DD-RSH-CAM gives As on La's site in cubic La2O3 (space group Ia-3) (on the 8a site with 6 O neighbours at a mean 2.45 Å) (remark: a further charge may be stable) a most positive stable charge of 2 e and a q_min (lowest stable charge state) of 0.00 e.

HISS predicts that Mg on C's site next to interstitial H in C (space group Fd-3m) (net spin 1 μB at charge 0 and 0 μB at charge -1) (remark: such values missed their lab check) has a relaxation energy in charge state 0, from the equilibrium geometry of charge state -1 of 0.22 eV, a Huang–Rhys factor in charge state 0, starting from the geometry of charge state -1 of 2.7, an energy of the effective phonon mode at charge 0, 1D configuration coordinate for the 0/-1 transition of 83 meV, a relaxation energy in charge state -1, from the equilibrium geometry of charge state 0 of 0.23 eV, a Huang–Rhys factor in charge state -1, starting from the geometry of charge state 0 of 2.7 and an energy of the effective phonon mode at charge -1, 1D configuration coordinate for the 0/-1 transition of 86 meV.

r2SCAN gives Crᵢ diffusion in Zr (space group P6₃/mmc) a Cr magnetic moment in the lowest-energy configuration of 1.34 μ_B, a ground-state relaxation volume of 13.6 Å3 and a minimum Cr-Zr distance in the ground state of 2.26 Å.

ωB97M-V//r2SCAN+rVV10 gives CoCp(CO)2 adsorbed on a free monolayer of h-BN (coverage 0.74 × 10¹⁴ cm⁻², molecular state) (remark: not checked against measurements) an electronic adsorption energy ΔE_ads, exothermic negative of -0.58 eV.

HSE06 on r2SCAN geometries predicts that a Ga atom (bonded to 4 O; 2.92 Å from the defect) at an O vacancy holding one H (charge -1; as H on metal; the missing O was bonded to 1 In, 2 Ga and 1 Zn; nearest metals Ga at 1.8 Å, In at 1.9 Å, Ga at 2.3 Å, Zn at 2.3 Å and Ga at 3.5 Å) in amorphous InGaZnO_x (In/Ga/Zn molar ratio 3/2/1) (remark: such values missed their lab check; a learned potential made the glass; metals trap two of the electrons, and in HSE06 such forms are almost never as stable as charge +1; the sign means little, as η is near 1) has a ⁷¹Ga QCC (C_Q) of 6.4 MHz.

RPBE//r2SCAN+rVV10 predicts that the reaction O(g) → O(surface) on Ge(100)-(2×1):Cl (one Cl per dimer atom) with 0.8 O per nm² adsorbed (1.28 nm^2 surface supercell) (remark: r2SCAN+rVV10 missed its lab check on metals; a rebuilt layer, which a real surface needn't reach) has a ΔE_r averaged over coverage from 0 to this value of -4.75 eV.

RPBE + harmonic transition-state theory on rescaled r2SCAN geometries and vibrations predicts that Clᵢ diffusion in Ni₂Al₃ (space group P-3m1) (in the (001) plane, along the fastest axis) (remark: not checked against measurements; the lowest interstitial has a host atom off its site, which may take a high barrier to reach; in the undisturbed crystal it would dissolve less, bind to vacancies much more strongly and perhaps move faster; the barrier for three-dimensional diffusion is at rougher settings; one hop wasn't confirmed by a DFT saddle, so a barrier may be higher; reaching this path from the most stable site may cost more) has a log₁₀[D(100 °C)/(m² s⁻¹)] of -20.5, a log₁₀[D(400 °C)/(m² s⁻¹)] of -14.5, a log₁₀[D(800 °C)/(m² s⁻¹)] of -11.8, an activation energy for diffusion from the Arrhenius slope at 400 °C of 0.99 eV and a base-10 logarithm of the Arrhenius prefactor for diffusion in m²/s at 400 °C of -7.1.

r2SCAN predicts that Ir segregant at the Σ3 (112)[1-10] STGB in bcc Mo (on the most open Mo site of the GB, 1 solute/0.73 nm²) (remark: this method missed its lab check) has an E_seg vs. substitutional solute in bulk Mo (E_seg < 0: segregation favored) of -0.56 eV.

PBEsol on HSE06 geometries predicts that the Sc-Lu pair (Sc_Hf–Lu_Hf) in monoclinic HfO₂ (charge -1, spin 1/2, about C1 symmetry, nucleus: Lu with 7 O at 2.14 to 2.33 Å, part of the defect, 2.24 Å from the atom with the most spin) (remark: this charge is never the stable one) has a ∫(ρ↑ − ρ↓) dV over the atom's Voronoi cell of 0.011 electrons.

RPBE predicts that an adsorbed Ti monomer on Co(0001) stretched biaxially by 1.5% (remark: the same calculation in r2SCAN+rVV10 missed its lab check on metal adatoms) has an E_ads (vs. isolated atom, negative = bound) of -4.799 eV.

r2SCAN gives an In atom (neighbours O at 2.10, 2.11, 2.15 and 2.19 Å; nearest metal In at 3.26 Å; 2.07 Å from the defect) with the most spin in its sphere at an O vacancy with one H 2.9 Å away (charge 0; as H on metal; the missing O was bonded to 3 In and 1 Zn; the metals nearest to the vacant site are In at 2.1 Å, In at 2.2 Å, Zn at 2.3 Å, In at 2.3 Å and In at 3.6 Å) in amorphous InGaZnO_x (In/Ga/Zn molar ratio 4/1/1) (remark: a learned potential made the glass; it may ionize in a larger cell; this form is never the stable one in HSE06) an atomic s spin population ρ_s in the PAW sphere of 0.088 electrons, a p-electron spin moment of the atom within its PAW sphere of 0.044 electrons and a local d spin magnetization in the PAW sphere of 0.006 electrons.

B3LYP-D4/C-PCM gives H₃O⁺-assisted hydrolysis of Si(OH)₃–CH₃ (a cluster mimicking low-k organosilica) at the Si–C bond in water (1 further explicit water, etchant at 1 mol/L, dissociative path) (remark: this method missed its lab check; with so few waters the barrier may be far off) a Gibbs free energy increase at 25 °C between the two points that define the ωB97M-V barrier of 158.9 kJ mol⁻¹.

r2SCAN gives interstitial B at the coincidence interface of tetragonal MoSi2(110) with O-terminated α-quartz SiO2(0001) (one solute atom per 1.59 nm², with SiO₂ strained 4.4% and 4% to fit a 9:7 surface-cell match at 19° rotation) (remark: not checked against measurements; an idealized interface, with no sites tried inside the SiO2; the partner has distorted; the conductor would break within itself first; the fracture surfaces are metastable; the bare oxygen-rich face may have a lower form) an E_seg,FS (interstitial site in bulk MoSi₂, solute on the MoSi₂ fracture surface, negative if favourable) of -2.52 eV.

HSE06 gives the Se-Au pair (Se_Si–Au_Si) in diamond cubic Si (charge +1, spin 1, about C3v symmetry, nucleus: Au with 3 Si at 2.40 Å and 1 Se at 2.74 Å, part of the defect and with the most spin) (remark: transition-metal guests' couplings missed their lab check; the ground state is unsure; the orbital term is left out, and may be large) a smallest-magnitude principal value of the ¹⁹⁷Au hyperfine tensor of -43.1 MHz, a middle-magnitude ¹⁹⁷Au hyperfine A-tensor eigenvalue of -43.1 MHz, a largest-magnitude ¹⁹⁷Au hyperfine A-tensor eigenvalue of -77.3 MHz and a ¹⁹⁷Au isotropic hyperfine coupling from core spin polarization of -3.84 MHz.

PBEsol on r2SCAN geometries gives Ir migration by the vacancy mechanism in WC (space group P-6m2) (on W's site, paired with a vacancy of W, rich limits set by the pure elements or spontaneous vacancies, ignoring other compounds) (remark: the same calculation in r2SCAN missed its lab check; diffusion in real samples may be far faster) an E_a for diffusion, equilibrium c_v, W-rich of 10.48 eV and an E_a for diffusion, equilibrium c_v, C-rich of 9.98 eV.

LAK on r2SCAN geometries gives an In atom (bonded to 6 O at 2.07 to 2.32 Å) in a-InGaO (In:Ga = 2:1) (defect-free, melt-quenched sample 7) (remark: such values missed their lab check, which had only other elements; a learned potential made the glass) a quadrupole coupling constant C_Q of ¹¹⁵In of 221 MHz.

HSE06-D3//r2SCAN+rVV10 predicts that WF₆ on the α-quartz SiO₂(10-10) surface with a vicinal silanol density of 7.6 per nm² (coverage 0.76 × 10¹⁴ cm⁻², molecular state) (remark: the same calculation in r2SCAN+rVV10 missed its lab check) has an electronic adsorption energy ΔE_ads, exothermic negative of -0.36 eV.

ωB97X-D3(BJ) predicts that the gas-phase protolysis transition state [ZrCl₄···CH₃C(O)OH]‡ leading to Zr(CH₃C(O)O)Cl₃ + HCl (singlet-state reaction) has a forming H–Cl bond length of 1.35 Å and a H–Cl Mayer bond order (forming bond) of 0.80.

r2SCAN+rVV10 + harmonic transition-state theory on rescaled rev-vdW-DF2 geometries and vibrations gives inward hopping of O at the Ir (100) facet (O areal density 1.7 nm⁻², initial state: most stable surface site, final state: most stable subsurface site no deeper than 2.15 Å) (remark: the same calculation in rev-vdW-DF2 missed its lab check; the real surface reconstructs, unlike this one) a rate constant at 200 °C expressed as log₁₀(k/s⁻¹) of -23.8, a rate constant at 300 °C expressed as log₁₀(k/s⁻¹) of -17.4 and a rate constant at 400 °C expressed as log₁₀(k/s⁻¹) of -13.0.

r2SCAN predicts that the Si-Mn pair (Si_Ga–Mn_Ga) in wurtzite GaN (space group P6₃mc) (charge +1, Cs symmetry, local vibrational mode: the highest of 8, mainly a stretch of N-Si) has a wave number within the harmonic approximation of 804 cm⁻¹, a harmonic frequency with the defect's ²⁸Si replaced by ³⁰Si of 799 cm⁻¹ and a harmonic wavenumber after ¹⁴N → ¹⁵N isotope substitution at an N site 1.75 Å from the defect Si atom of 787 cm⁻¹.

r2SCAN+rVV10 gives one Ar atom in amorphous Zr2Al2O7 (at one cell's lowest site, centred 1.58 Å from the nearest atom of the undisturbed glass, closest contact Ar to O 2.54 Å, at rest) (remark: a learned potential made the glass; bonds of the glass change) an ω_harm of the guest (highest mode, fixed host) of 250 cm⁻¹, an ω_harm of the guest (2nd highest mode, fixed host) of 180 cm⁻¹ and a 3rd largest harmonic wavenumber of the guest species with the host immobilized of 140 cm⁻¹.

PBE0-D3(BJ) on r2SCAN+rVV10 geometries predicts that the reaction Si-O + HF → Si-F + H-O of one molecule with one Si-O bond in amorphous La2Si2O7 (at one 1.64 Å bond picked for a low product, with the attacked Si bonded to 4 O, and the leaving O to 1 Si and 2 La at angles of 96° and 108° to the bond) (remark: a learned potential made the glass) has a theoretical band gap E_g at Γ of the pristine host (no molecule present) of 6.59 eV, a theoretical zone-center band gap of the supercell with the intact molecule next to the reaction site of 6.63 eV and a theoretical zone-centre energy gap of the cell at the product geometry of 6.59 eV.

PBEsol ΔSCF on r2SCAN+rVV10 geometries predicts that a C atom (bonded to 3 H and N; one of 2 alike) of intact adsorbed SiH3(NMe2) on bare NiSi(010), in the setting Pnma, whose b is the shortest axis (coverage 0.89 per nm²) (remark: not checked against measurements; the thin slab distorts; the surface is metastable, as it has a lower form) has a core-level C 1s binding-energy shift (relative to C bonded to 3 H and N in gaseous SiH3(NMe2), after adding the adsorbate-free surface's work function) of -0.86 eV.

HSE06 gives an As-for-N substitution in wurtzite AlN (space group P6₃mc) (total magnetization (μB): 2 for q = +2, 1 for q = +1) (remark: the spin is unsure; such values missed their lab check) a relaxation energy in charge state +2, from the equilibrium geometry of charge state +1 of 0.63 eV, a Huang–Rhys factor in charge state +2, starting from the geometry of charge state +1 of 13, an energy of the effective phonon mode at charge +2, 1D configuration coordinate for the +2/+1 transition of 39 meV, a relaxation energy in charge state +1, from the equilibrium geometry of charge state +2 of 0.70 eV, a Huang–Rhys factor in charge state +1, starting from the geometry of charge state +2 of 14 and an energy of the effective phonon mode at charge +1, 1D configuration coordinate for the +2/+1 transition of 42 meV.

LAK on r2SCAN geometries gives a Ga atom (bonded to 4 O at 1.82 to 1.89 Å) in a-InGaO (In:Ga = 3:1) (defect-free, melt-quenched sample 8) (remark: such values missed their lab check; a learned potential made the glass) a ⁷¹Ga QCC (C_Q) of -20.9 MHz.

DD-PBE0 on HSE06 geometries gives the F-Nb pair (Fᵢ–Nb_Zr) in monoclinic ZrO₂ (space group P2₁/c) (charge -1, spin 1/2, about C1 symmetry, nucleus: Nb with 7 O at 1.97 to 2.39 Å, part of the defect and with the most spin) (remark: transition-metal guests' couplings missed their lab check; much of the isotropic part may be the PAW potential's error; the PAW potential put a test molecule's isotropic part far off; the orbital term is left out, and may be large) a ⁹³Nb isotropic hyperfine coupling constant of -183 MHz.

RPBE//rev-vdW-DF2 predicts that AlH(CH₃)₂* dissociation into Al(CH₃)₂* and H* on Al-terminated Al₃Ti(110) with 10.0 preadsorbed Cl atoms per nm² (cell cross-section 1.4 nm^2) (remark: the layer has a lower arrangement that the search missed; the barrier may be far too high, as the path may not begin at the reactant's lowest pose; the saddle has no imaginary mode on a rigid slab; the surface itself rearranges; may include a further rebuilding of the surface; it binds differently on the clean surface) has a coverage-induced shift of the transition-state energy from its clean-surface value, both relative to the gas phase of 0.25 eV.

harmonic transition-state theory on r2SCAN+rVV10//rev-vdW-DF2 predicts that the SiCl₄* → SiCl₃* + Cl* step on CoSi₂(111) with Si termination and 9.0 Cl per nm² preadsorbed (cell cross-section 1.12 nm^2) (remark: the same calculation in rev-vdW-DF2 missed its lab check on clean surfaces' barriers; the barrier may be too high, as the path starts above the reactants' lowest state; the saddle has no imaginary mode on a rigid slab; the surface itself rearranges; the layer rearranges into a higher form than its reference, and a lower one may exist; may include a further rebuilding of the surface; the saddle is mainly another motion than the bond's breaking; may be too fast, as any rise to the separated fragments isn't counted) has a log10 of the reactive sticking coefficient at 300 °C, neglecting site blocking by the layer of -36.4.

PBE0-D3(BJ)/SMD//B3LYP-D4 predicts that the aqueous cleavage of the Si-Ge bond of Si(OH)2-Ge on an edge of a ten-atom cage cut from silicon and capped with H, as on a (100) face, with Si elsewhere (a cluster model of SiGe) by water (3 additional explicit water molecules, pure water, associative mechanism) (remark: this method missed its lab check) has a complexation free energy at 25 °C (reactant complex minus separated reactants) of 2.7 kJ mol⁻¹, a Gibbs free energy change at 25 °C from the separated reactants to transition state 1 (Si-O bond-forming step) of 50.3 kJ mol⁻¹, a free energy of intermediate 1 (adduct) at 25 °C with respect to the separated reactants of 44.6 kJ mol⁻¹, a ΔG(TS2, Si–Ge cleavage + H transfer) vs. separated reactants at 25 °C of 48.3 kJ mol⁻¹, a G(INT2) − G(separated reactants) at 25 °C (bond broken, new group on the center) of 41.3 kJ mol⁻¹ and a relative free energy of TS3 (2 H transfers, 25 °C, isolated reactants = 0) of 41.7 kJ mol⁻¹.

RPBE//r2SCAN+rVV10 predicts that the reaction N-Ti(NMe2)3* + NH3 + NH3 → N-Ti(NH2)(NMe2)2* + HNMe2 + NH3 (co-reactant's ligand exchange; following N-H* + Ti(NMe2)4 → N-Ti(NMe2)3* + HNMe2; the grafted Ti is bonded to one NH of the surface) on β-Si3N4(0001) with 6.0 NH2 and 6.0 NH per nm² (1.50 nm² cell) (remark: not checked against measurements) has an E_ads of both molecules co-adsorbed before reaction, negative when bound of 0.26 eV, an energy of reaction ΔE_r (reactants and products both separated) of -0.35 eV, an energy of the separated products relative to the separated reactants for the best site identified of -0.40 eV, a pre-desorption reaction energy E_rxn (vs. separated reactants) of 0.82 eV and a desorption energy of both gaseous products of -1.18 eV.

PBE0-D3(BJ) on r2SCAN+rVV10 geometries predicts that the reaction Ge-O + CH3OH → Ge-OCH3 + H-O of one molecule with one Ge-O bond in vitreous GeO₂ (single typical site: bond length 1.76 Å, Ge under attack with 4 O neighbors, departing O with 2 Ge neighbors and a bond angle of 126°) (remark: not checked against measurements; a learned potential made the glass) has an initial-state energy (molecule next to the bond) referenced to the free gas and the bare glass of -0.51 eV.

r2SCAN+rVV10//rev-vdW-DF2 predicts that COOH(ad) on a Rh(111) slab preloaded with 1.9 C5H4Et groups per nm² (cell cross-section 1.57 nm^2) (remark: the same calculation in rev-vdW-DF2 missed its lab check on clean surfaces; the slab's lower magnetic state isn't used; the clean surface's cell may differ in width) has an E_ads − E_ads(clean surface), positive if weaker of -0.03 eV.